Simulation summary

1. Ga2SeS (P2/m, No. 10), free-standing 2D crystal, 2 layers: LDA hole mass (harmonic mean over directions) 2.724 m_e
2. Al5InSe5S (Cm, No. 8): mBJ hole mass (harmonic mean over directions) 0.604 m_e
3. Ca3SrGe2S8 (C2, No. 5): GLLB-SC hole mass (harmonic mean over directions) 0.976 m_e
4. HgIn2PbBr4 (C2/m): r²SCAN hole mass (harmonic mean over directions) 0.638 m_e, shear modulus (Hill average) 7.57 GPa, Young's modulus (Hill average) 19.69 GPa, Poisson's ratio (Hill average) 0.300, longitudinal speed of sound in a polycrystal 2.115 km/s, transverse speed of sound in a polycrystal 1.130 km/s